Computed values

4H-SiC, P_Si–N_C pair, 4H polytype, charge 0, Cs symmetry, local vibrational mode: the 2nd highest of 3, mostly of atoms other than the defect's P and N, in a phonon gap by r²SCAN => largest single-atom fractional contribution to the mode kinetic energy among the 3 C neighbors 1.80 Å away from the P of the defect 0.36, kinetic energy fraction of the mode localized on the 2nd largest contributor of the 3 C neighbors at 1.80 Å from the defect P 0.15, fraction of the mode's kinetic energy on a C atom 1.80 Å from the defect's P atom (3rd largest fraction among 3 such atoms) 0.13, mode KE fraction on one Si at 2.52 Å from defect P (higher of 2 values) 0.08, proportion of the vibrational mode's kinetic energy localised on the phosphorus of the defect 0.04, fraction of the mode's kinetic energy on a Si atom 2.52 Å from the defect's P atom (smaller fraction of 2 such atoms) 0.04
α-Al2O3, Ga_Al–C_O pair, charge +3, C1 symmetry, local vibrational mode: the highest of 2 by r²SCAN => proportion of the vibrational mode's kinetic energy localised on the carbon of the defect 0.65, normalized kinetic energy distribution (KED) weight in the mode for a neighboring O atom 1.41 Å away from the defect's C 0.24, normalized kinetic energy distribution (KED) weight in the mode for a neighboring O atom 1.43 Å away from the defect's C 0.07, angle between the c axis and the displacement of the defect C atom 22 °
hexagonal GaN, V_N–B_Ga pair, charge +3, Cs symmetry, local vibrational mode: the 8th highest of 9, in a phonon gap by r²SCAN => proportion of the vibrational mode's kinetic energy localised on the boron of the defect 0.22, fraction of the mode's kinetic energy on an N atom 1.52 Å from the defect's B (larger fraction of 2 such atoms) 0.21, normalized kinetic energy distribution (KED) weight in the mode for a neighboring N atom 1.53 Å away from the defect's B 0.20, fractional contribution to the mode's kinetic energy from the smaller contributor of 2 nitrogen atoms 1.52 Å from the defect's boron 0.16, angle between the c axis and the displacement of the defect B atom 32 °
hexagonal La2O3 (space group P-3m1), Hf on La's site next to interstitial H, charge +2, C1 symmetry, local vibrational mode: the 2nd highest of 3 found about its light atoms, a bend or wag of H across its bond to O by r²SCAN => proportion of the vibrational mode's kinetic energy localised on the hydrogen of the defect 0.98, angle between the c axis and the displacement of the defect H atom 79 °
HfO2 (space group No. 29), H_i–Ti_Hf pair, charge +1, C1 symmetry, local vibrational mode: the highest of 3, mainly a stretch of O-H by r²SCAN => proportion of the vibrational mode's kinetic energy localised on the hydrogen of the defect 0.94, normalized kinetic energy distribution (KED) weight in the mode for a neighboring O atom 0.98 Å away from the defect's H 0.06